crystal, case, theory, remark, thermochemical threshold energy at 0 K [eV]
gas-phase dissociative electron attachment e⁻ + V(NtBu)F3 → V(NtBu)F2⁻ + F, -, r2SCAN-D4//ωB97X-D3(BJ), not checked against measurements, 3.93
the gas-phase dissociative electron attachment e⁻ + Pd(NH2)(acac) → Pd(NH2) + acac⁻, acac: acetylacetonato, B2GP-PLYP-D3(BJ)//ωB97X-D3(BJ), not checked against measurements, 0.29
gas-phase dissociative ionization e⁻ + Fe(acac)3 → Fe(acac)2⁺ + acac + 2 e⁻, acac: acetylacetonato, ωB97M-V//ωB97X-D3(BJ), not checked against measurements, 8.93
gas-phase ion-pair formation e⁻ + TiF2(NMe2)2 → TiF2(NMe2)⁻ + NMe2⁺ (rearranged) + e⁻, -, PBE0-D3(BJ)//ωB97X-D3(BJ), not checked against measurements; a ground state's spin is unsure, 8.42
the gas-phase dissociative electron attachment e⁻ + PtHMe(cod) → PtMe(cod) + H⁻, "cod: 1,5-cyclooctadiene", r2SCAN-D4//ωB97X-D3(BJ), not checked against measurements, 2.77
the gas-phase dissociative ionization e⁻ + Co(CO)2(NO)(SMe2) → Co(CO)2(NO)⁺ + Me2S + 2 e⁻, -, ωB97M-V//ωB97X-D3(BJ), not checked against measurements; far from the other functionals; spin-contaminated, 8.32
gas-phase channel e⁻ + W(CO)4·C4H8O → W(CO)4⁺ + C4H8O + 2 e⁻, thf: tetrahydrofuran, PBE0-D3(BJ)//ωB97X-D3(BJ), not checked against measurements, 9.76
the gas-phase dissociative electron attachment e⁻ + Mo(CO)(PMe3) → Mo(CO)⁻ + PMe3, -, CCSD(T)//ωB97X-D3(BJ), not checked against measurements; some of this molecule's thresholds have a large triples correction; a ground state's spin is unsure, 0.71
gas-phase ion-pair formation e⁻ + Co(vtms)(CO)(NO) → Co(CO)(NO)⁻ + SiMe3(vinyl)⁺ + e⁻, vtms: vinyltrimethylsilane, PBE0-D3(BJ)//ωB97X-D3(BJ), not checked against measurements, 8.96
the gas-phase dissociative ionization e⁻ + Si(OMe)3(Me-amd) → Si(OMe)3 + Me-amd⁺ (rearranged) + 2 e⁻, "Me-amd: N,N'-dimethylacetamidinato", B2GP-PLYP-D3(BJ)//ωB97X-D3(BJ), not checked against measurements, 12.59
gas-phase dissociative ionization e⁻ + GeMe3(OMe) → GeMe2(OMe) + CH3⁺ + 2 e⁻, -, CCSD(T)//ωB97X-D3(BJ), not checked against measurements, 13.27
gas-phase dissociative electron attachment e⁻ + SbCl3(NMe3) → SbCl2(NMe3)⁻ + Cl, -, CCSD(T)//ωB97X-D3(BJ), not checked against measurements, 1.82
gas-phase dissociative ionization e⁻ + VEt3(OH) → VEt2(OH)⁺ (rearranged) + C2H5 + 2 e⁻, -, r2SCAN-D4//ωB97X-D3(BJ), not checked against measurements, 8.26
reaction MoF2Cl4(g) + e⁻ → MoFCl4⁻(g) + F(g), -, CCSD(T)//ωB97X-D3(BJ), not checked against measurements; some of this molecule's thresholds have a large triples correction, -1.18
polar dissociation of an isolated Sc(OAc)3 molecule to Sc(OAc)2⁺ and OAc⁻ by electron impact, -, ωB97M-V//ωB97X-D3(BJ), not checked against measurements, 8.17
gas-phase dissociative electron attachment e⁻ + Zr(NCO)(NMe2)3 → Zr(NCO)(NMe2)2 + NMe2⁻, -, ωB97M-V//ωB97X-D3(BJ), not checked against measurements, 3.39